Calculated properties

When Mg$_2$TeS (space group P3m1) is calculated with DFT-HSE06, the ε$_∞$ is 4.50, the n is 2.12, the optical birefringence is 0.014, the sub-bandgap reflectance is 0.129 and the high-frequency polarizability α$_∞$ is 14.2 Å³ per formula unit.